PBEsol gives the (110) Zr₄NiZn₃ surface in P4/mmm (d_slab = 9.2 Å) a calculated energy gap of 0.00 eV.
HSE12s predicts that the (101) surface of Ag2Cu5 in I4/mmm (8.2 Å film) has a calculated energy gap of 0.00 eV.
HSE06 predicts that a slab model of the (112̄0) surface of Au₂InSn (around 8 Å in thickness, indices relative to the ordered structure's axes, outermost In exchanged for Ag) has a calculated energy gap of 0.00 eV.
evGW0@r2SCAN predicts that La₂SnO₅ in Pbam has a calculated energy gap of 4.10 eV.
PBEsol predicts that W₂Al₅ in P4/mbm has a calculated energy gap of 0.00 eV.
HSE06 predicts that the (0001) Fe₂Co₃ surface in R3̄m (d_slab = 4.0 Å) has a calculated energy gap of 0.00 eV.
PBEsol predicts that a slab model of the (101̄0) surface of Nb₂RuAl₃ (around 13 Å in thickness, indices relative to the ordered structure's axes, outermost Al exchanged for Ti) has a calculated energy gap of 0.00 eV.
HSE06 gives the (101) Co₄Pt₅Cu surface in P4/mmm (d_slab = 10.6 Å) a calculated energy gap of 0.00 eV.
PBEsol gives a slab model of the (010) surface of calcium magnesium oxide (CaMgO₂) (thickness ~9 Å, Cd replacing the outermost Mg atoms) a calculated energy gap of 2.13 eV.
HSE06 gives the (11-20) surface of PtPd in P-6m2 (12.2 Å film) a calculated energy gap of 0.00 eV.
HSE06 gives GaAlIn₃BP₆ in Cm a calculated energy gap of 1.28 eV.
HISS+SOC gives the (101) Ir₂AuSi₂ surface in I4/mmm (d_slab = 3.5 Å) a calculated energy gap of 0.00 eV.